Computed values

a-SiO2 (4.1 OH/nm²), Mo(CO)6 adsorbed on a full inhibitor layer of bis(dimethylamino)dimethylsilane (bound by SiMe2(NMe2)2 + H* → SiC4H12N* + C2H7N; 2.1 per nm²), 10 Pa gas pressure, 1.45 nm² cell by transition-state theory on rev-vdW-DF2//r²SCAN+rVV10 (remark: not checked against measurements; one patch of a glass that a learned potential made; the slab has a lower form; with estimated vibrations) => log10 θ_mol,eq (fractional, non-reactive) at 250 °C -9.0